Computed values

bare wurtzite ZnO(10-10), surface O atom (bonded to 3 Zn, and to Hf of the adsorbate; 0.2 Å below the adsorbate-free surface's top heavy atom; one of 2 alike) beside intact adsorbed HfCl4, coverage 0.75 per nm² by r2SCAN+rVV10 -> shortest O-Zn bond distance 2.01 Å, d_max(O–Zn) 2.07 Å, surface–adsorbate O–Hf bond length 2.01 Å